formula, symmetry, functional, density ρ [g cm⁻³], energy above the lowest-energy combination of other phases [meV atom⁻¹], density of states at the Fermi level [per eV per atom]
NbHoC₂, Fd3̄m, r2SCAN meta-GGA, 8.95, -8, 0.15